{"compound": "monoclinic ZrO2 (space group P21/c) with 6.25% Si on the cation sublattice, the dopants stacked plane by plane in adjacent cation planes perpendicular to the c axis of the polar phase", "system": "no applied stress or strain, modeled with a Zr30Si2O64 cell", "method": "r2SCAN+rVV10", "remark": "the monoclinic phase is strongly distorted", "mean static permittivity (at fixed strain)": 18.9, "lowest principal static permittivity (at fixed strain)": 16.1, "middle principal static permittivity (at fixed strain)": 19.0, "highest principal static permittivity (at fixed strain)": 21.7}
{"compound": "clean TiN(100)", "system": "reaction AcOH → OAc* + H* (by O-H scission, with the H going to the surface's N; AcOH = acetic acid), 1.16 nm² slab cell, gas phase at 10 Pa", "method": "transition-state theory on r2SCAN+rVV10", "remark": "this method missed its lab check on sticking probabilities; its electronic state is in doubt; the product can fall back, so it assumes a further step that takes 1 s; the saddle may be that of another motion", "log10 of the net rate per site in s⁻¹, ignoring competing reactions (150 °C)": 4.5, "log10 of the net rate per site in s⁻¹, ignoring competing reactions (250 °C)": 4.1, "log10 of the net rate per site in s⁻¹, ignoring competing reactions (350 °C)": 1.5, "log10 of the net rate per site in s⁻¹, ignoring competing reactions (450 °C)": -0.5}
{"compound": "N-substituted t-phase Hf0.5Zr0.5O2 (space group P42/nmc), 6.25% of anion sites N, 3.12% of O sites vacant for charge compensation", "system": "fully relaxed, single Hf16Zr16O58N4 SQS", "method": "HSE06 on r2SCAN+rVV10 geometries", "remark": "not checked against measurements", "highest filled level relative to the polar Pca21 phase's (aligned at the anions) [eV]": 0.01, "lowest empty level relative to the polar Pca21 phase's (aligned at the anions) [eV]": 0.26}
{"compound": "germanium (Ge)", "system": "B on a lattice site adjacent to F at an interstitial site, at the measured lattice, charge 0, atom: Ge with 1 F at 1.97 Å and 3 Ge at 2.42 to 2.43 Å, 2.0 Å from the defect", "method": "r2SCAN ΔSCF", "remark": "such values missed their lab check; one k-point can split like atoms by about 0.3 eV", "core-level Ge 2p binding-energy shift (relative to the perfect crystal) [eV]": 0.82, "initial-state part of the Ge 2p shift (relative to the perfect crystal) [eV]": 0.78, "final-state (screening) part of the Ge 2p shift (relative to the perfect crystal) [eV]": 0.04}
{"compound": "removal of a neutral CO fragment from RhCl(CO)2⁺ in vacuum to leave RhCl(CO)⁺", "method": "ωB97M-V//ωB97X-D3(BJ)", "remark": "not checked against measurements; unsure, as CCSD(T) disagrees", "dissociation energy at 0 K [eV]": 1.57}
{"compound": "amorphous InGaZnO_x (In/Ga/Zn molar ratio 5/1/3)", "system": "Ga atom (bonded to 4 O; 2.84 Å from the defect) at interstitial H (charge +1; as a hydroxyl; nearest metals Zn at 2.3 Å, Zn at 2.6 Å, In at 2.6 Å, In at 2.6 Å and Ga at 2.8 Å)", "method": "r2SCAN", "remark": "such values missed their lab check; a learned potential made the glass; the sign means little, as η is near 1", "quadrupole coupling C_Q of ⁷¹Ga [MHz]": 19.3, "field-gradient asymmetry η": 1}
{"compound": "AlCl3 on clean C54-TiSi2(001)", "system": "adsorbed without dissociation, 0.64/nm²", "method": "rev-vdW-DF2", "remark": "the thin slab distorts; the surface is metastable, as it has a lower form; at best metastable, as a reacted form is lower in r2SCAN+rVV10; a bond of the surface opens", "shortest bond from adsorbate Cl to surface Ti [Å]": 2.47}
{"compound": "CH2CO* + O* → CHCO* + OH* step on the (110) surface of W", "method": "r2SCAN+rVV10//rev-vdW-DF2", "remark": "the same calculation in rev-vdW-DF2 missed its lab check", "activation barrier from the separately adsorbed reactants [eV]": 1.61}
{"compound": "AlH3(N(CH3)3)* → AlH3* + N(CH3)3* on Al/Ir-terminated IrAl(110)", "method": "harmonic transition-state theory on RPBE//rev-vdW-DF2", "remark": "it probably has a faster way to split", "log10 of the forward rate constant in s⁻¹ (200 °C)": 6.5, "log10 of the forward rate constant in s⁻¹ (300 °C)": 7.8, "log10 of the forward rate constant in s⁻¹ (400 °C)": 8.6, "log10 of the reaction probability per collision from the gas (300 °C)": 0.0}
{"compound": "hydroxylated (111) facet of bixbyite-structured In2O3 with 3.4 bridged OH groups/nm²", "system": "band of the rock of CH3 bonded to Si (the highest in wavenumber of 3 such; 3 modes per cell) at the reacting site after the step O-H* + SiMe3(NMe2) → O-SiMe3* + HNMe2, computational cell 1.8 nm² in area", "method": "PBEsol", "remark": "such values missed their lab check in r2SCAN+rVV10; the product may have lower forms", "harmonic wavenumber (intensity-weighted mean) [cm-1]": 820}
{"compound": "gas-phase ion-pair formation e⁻ + InMe3(NH3) → InMe2(NH3)⁺ + CH3⁻ + e⁻", "method": "ωB97M-V//ωB97X-D3(BJ)", "remark": "not checked against measurements", "thermochemical threshold energy at 0 K [eV]": 7.83}
{"compound": "amorphous InGaZnO_x (In/Ga/Zn molar ratio 4/2/3)", "system": "In atom (bonded to 5 O; 3.76 Å from the defect) at interstitial H (charge -1; as H on metal; nearest metals In at 1.8 Å, In at 2.1 Å, Zn at 2.5 Å, Ga at 2.5 Å and Zn at 3.2 Å)", "method": "LAK on r2SCAN geometries", "remark": "such values missed their lab check, which had only other elements; a learned potential made the glass; usually not the lowest form at this charge", "quadrupole coupling C_Q of ¹¹⁵In [MHz]": 152}
{"compound": "2×1-reconstructed (100) face of silicon with each row consisting of identically oriented OH–Si–Si–H dimers", "system": "band of the Si-O stretch of OH bonded to Si (4 modes per cell), computational cell 1.2 nm² in area", "method": "rev-vdW-DF2", "remark": "not checked against measurements", "infrared intensity (per cell, field normal to the surface) [km/mol]": 220}
{"compound": "reaction SiH2Cl2* → SiHCl2* + H* on Ni/Si-terminated NiSi(111) precovered with 1.9 acac per nm²", "system": "1.54 nm² cell, acac: acetylacetonate", "method": "RPBE//rev-vdW-DF2", "remark": "not checked against measurements", "reaction energy (each species adsorbed separately) [eV]": -1.12}
{"compound": "Co substituting for Al at the (211) twin boundary in θ-CuAl2", "system": "one solute atom per 0.74 nm²", "method": "r2SCAN", "remark": "not checked against measurements", "Rice-Wang change in the work of separation per solute atom (negative if embrittling) (solute at its most stable site on either fracture surface) [eV]": 0.08, "change in the work of separation per area (solute at its most stable site on either fracture surface) [J/m²]": 0.02, "free-surface segregation energy from a substitutional site in bulk CuAl2 (negative if bound) (solute at its most stable site on either fracture surface) [eV]": -0.67}
{"compound": "amorphous InGaZnO_x (In/Ga/Zn molar ratio 1/2/1)", "system": "Ga atom (bonded to 4 O; 2.89 Å from the defect) at an O vacancy holding one H (charge -1; as H on metal; the missing O was bonded to 3 In and 1 Ga; nearest metals Ga at 2.3 Å, In at 2.3 Å, In at 2.4 Å, In at 2.5 Å and Zn at 3.1 Å)", "method": "HSE06 on r2SCAN geometries", "remark": "such values missed their lab check; a learned potential made the glass; it may ionize in a larger cell; metals trap two of the electrons, and in HSE06 such forms are almost never as stable as charge +1; includes a lasting rearrangement of the glass", "quadrupole coupling C_Q of ⁷¹Ga [MHz]": -16.7}
{"compound": "amorphous InGaZnO_x (In/Ga/Zn molar ratio 2/1/2)", "system": "Zn atom (neighbours O at 1.97, 1.99 and 2.05 Å; H at 1.63 Å; nearest metal Zn at 2.85 Å; 1.63 Å from the defect) at an O vacancy holding two H (charge 0; as two H on metals; the missing O was bonded to 1 In, 1 Ga and 2 Zn; nearest metals Zn at 2.0 Å, Zn at 2.0 Å, Ga at 2.5 Å, In at 2.8 Å and Zn at 3.1 Å)", "method": "HSE06 ΔSCF on r2SCAN geometries", "remark": "not checked against measurements; a learned potential made the glass; includes a lasting rearrangement of the glass", "core-level Zn 2p binding-energy shift (relative to its element's mean in the defect-free film) [eV]": 0.67}
{"compound": "hafnium(IV) silicate (HfSiO4)", "space_group": "No. 141", "system": "B atom occupying a Si lattice site, charge +1, spin 1, about C2v symmetry, nucleus: O with 1 Si at 1.63 Å and 2 Hf at 2.07 to 2.39 Å, 2.82 Å from the atom with the most spin, mean of 2 alike", "method": "DD-PBE0 on HSE06 geometries", "remark": "a lower, rearranged state exists", "isotropic ¹⁷O hyperfine coupling a [MHz]": -3.88, "axial ¹⁷O hyperfine coupling b (A∥ = a + 2b) [MHz]": -2.30, "net spin on the atom (in its Voronoi cell) [electrons]": 0.035}
{"compound": "isolated Ir adatom on Ti(0001) under 1.5% biaxial tensile strain", "method": "r2SCAN+rVV10", "remark": "this method missed its lab check on metal adatoms", "adsorption energy from the free atom (negative if bound) [eV]": -7.971}
{"compound": "adsorption structure of WCl5 on dehydrated a-SiO2 bearing 1.4 free OH nm⁻² and strained, surface-exposed silicon atoms", "system": "adsorbed without dissociation, 0.69/nm²", "method": "r2SCAN+rVV10", "remark": "one small patch, and a learned potential made the glass; the surface is metastable, as it has a lower form; at best metastable, as a reacted form is lower in r2SCAN+rVV10; a bond of the surface opens", "net Bader charge on the adsorbate [e]": -0.26, "vacuum level shift on adsorption [eV]": 1.55, "magnitude of the adsorbate's Hirshfeld spin moment [μB]": 0.98}
{"compound": "amorphous Al2O3 with 7.2 OH per nm²", "system": "MoCl5 adsorbed on a full inhibitor layer of butanoic acid (bound by nPrCOOH + OH* → C4H7O2* + H2O; 4.5 per nm²), 1.11 nm² cell", "method": "transition-state theory on optB88-vdW//r2SCAN+rVV10", "remark": "not checked against measurements; one patch of a glass that a learned potential made; the slab has a lower form; with estimated vibrations", "log10 of the rate constant of molecular desorption in s⁻¹ (250 °C)": 10.7, "log10 of the rate constant of molecular desorption in s⁻¹ (400 °C)": 12.0, "log10 of the rate constant of molecular desorption in s⁻¹ (550 °C)": 12.8}
{"compound": "TiCu3", "space_group": "Pmmn", "system": "r2SCAN structure, axes a < c < b", "method": "LAK", "ballistic conductance per area (across the (001) plane) [×10¹⁵ S/m²]": 0.461, "ballistic conductance per area (across the (100) plane) [×10¹⁵ S/m²]": 0.527, "ballistic conductance per area (across the (010) plane) [×10¹⁵ S/m²]": 0.809, "ballistic conductance per area (across the (110) plane) [×10¹⁵ S/m²]": 0.630, "ballistic conductance per area (across the (101) plane) [×10¹⁵ S/m²]": 0.520, "ballistic conductance per area (across the (011) plane) [×10¹⁵ S/m²]": 0.641}
{"compound": "cobalt metal (Co)", "space_group": "No. 194", "system": "B at an interstitial site, FM, p(B2H6) = p(H2) = 1 bar, compound formation neglected", "method": "RPBE", "remark": "this method missed its lab check on heats of solution", "log10 of the solubility in B atoms per host atom (100 °C)": -2.4}
{"compound": "elementary step CH3NH* → CH3N* + H* on β-Mo2N(001) (Mo/N termination)", "method": "harmonic transition-state theory on rev-vdW-DF2", "remark": "this method missed its lab check on barriers", "log10 of the forward rate constant in s⁻¹ (200 °C)": 2.5, "log10 of the forward rate constant in s⁻¹ (300 °C)": 4.4, "log10 of the forward rate constant in s⁻¹ (400 °C)": 5.7, "log10 of the backward rate constant in s⁻¹ (300 °C, per site at unit coverages)": -0.3}
{"compound": "Y-substituted polar orthorhombic HfO2 with Y on 6.25% of cation sites and 1.56% of the O sites vacant to compensate it", "system": "(111)-oriented film, ε = +3% (biaxial), one Hf30Y2O63 special quasirandom structure, monodomain, x1 along the long cell axis, x3 along P referenced to fluorite", "method": "LDA", "remark": "not checked against measurements", "elastic constant C11 [GPa]": 284, "elastic constant C22 [GPa]": 369, "elastic constant C33 [GPa]": 370, "elastic constant C23 [GPa]": 108, "elastic constant C13 [GPa]": 77, "elastic constant C12 [GPa]": 98}
{"compound": "rutile tin(IV) oxide", "space_group": "No. 136", "system": "C atom occupying an O lattice site, net charge +4, off-centre C in the optimised geometry, akin to an interstitial with an adjacent vacancy", "method": "HSE06", "distance from C to O (the 3 nearest O among the neighbors of C and of its starting site) [Å]": 1.29, "distance from C to O (the 4th nearest O among the neighbors of C and of its starting site) [Å]": 2.58, "distance from C to Sn (the nearest Sn among the neighbors of C and of its starting site) [Å]": 2.73, "distance from C to Sn (the 2nd nearest Sn among the neighbors of C and of its starting site) [Å]": 3.65, "distance from C to Sn (the 3rd nearest Sn among the neighbors of C and of its starting site) [Å]": 5.04}
{"compound": "Si–O bond cleavage by H3PO4 in the low-k organosilicate cluster model Si(CH3)3-OH in aqueous solution", "system": "1 M etchant, +3 explicit H2O, direct reaction, no adduct formed", "method": "r2SCAN-D4/SMD//B3LYP-D4", "remark": "this method missed its lab check; a structure keeps a stray imaginary mode", "Gibbs energy barrier at 25 °C (largest rise from the reactants or any minimum reached first) [kJ/mol]": 94.0, "log10 of the Eyring rate per bond in s⁻¹ (25 °C, 1 mol/L of etchant)": -3.7}
{"compound": "Al3Sc", "space_group": "Pm-3m", "system": "Mo on Sc's site", "method": "r2SCAN", "relaxation volume (216-site supercell) [Å³]": -10.8, "distance from the defect atom to the nearest Al atom [Å]": 2.84, "Bader charge of the Mo defect atom [e]": -1.27}
{"compound": "amorphous InGaZnO_x (In/Ga/Zn molar ratio 10/1/1)", "system": "O atom (bonded to 2 In and 1 Ga; 3.14 Å from the defect) at an O vacancy (charge +2; the missing O was bonded to 3 In; nearest metals In at 2.4 Å, In at 2.6 Å, In at 2.9 Å, In at 2.9 Å and Zn at 3.2 Å)", "method": "r2SCAN", "remark": "not checked against measurements; a learned potential made the glass; without the cell's charged background, about 0.2 eV higher per unit of positive charge; with the core hole its sign may differ", "initial-state O 1s binding-energy shift (relative to its element's mean in the defect-free film) [eV]": 0.53, "initial-state O 1s binding-energy shift (relative to the same atom without the defect) [eV]": 0.28}
{"compound": "Si0.5Ge0.5(100)-(2×1), with one H on each dimer atom", "system": "etch step (*Ge)GeF3 + HF(g) + H2O(g) → *GeH + GeF4(g) + H2O(g) (HF breaking the last Ge-Ge back bond, with H2O as the proton's relay; once the site has reacted with 2 HF), periodic surface cell, 1.22 nm² in area", "method": "ωB97M-V//r2SCAN+rVV10", "remark": "r2SCAN+rVV10 missed its lab check on barriers; one random arrangement of the alloy", "activation barrier (from the adsorbed state) [eV]": 2.46, "transition-state energy (relative to the separated reactants) [eV]": 1.52, "reverse barrier (from the adsorbed products) [eV]": 1.12}
{"compound": "antipolar orthorhombic (Pbca) ZrO2 with Nb on 3.12% of the cation sites and N on 1.56% of the anion sites", "system": "stress-free, one quasi-random Zr31NbO63N cell", "method": "PBEsol", "remark": "not checked against measurements", "shortest edge of the pseudocubic cell [Å]": 5.017, "middle edge of the pseudocubic cell [Å]": 5.067, "longest edge of the pseudocubic cell [Å]": 5.247}
{"compound": "(100) HfF4 with one additional HfF4 unit", "system": "ligand transfer F* + AlCl(CH3)2 → CH3* + AlFCl(CH3), which hands CH3 to the added Hf atom (originally bonded to 6 F), periodic surface cell, 1.52 nm² in area", "method": "r2SCAN+rVV10", "zero-point correction to the activation barrier (from the adsorbed state) [eV]": 0.02, "zero-point correction to the transition-state energy (relative to the separated reactants) [eV]": 0.08, "zero-point correction to the adsorption energy before reaction [eV]": 0.07, "zero-point correction to the reaction energy (from the separated reactants to the separated products) [eV]": -0.02}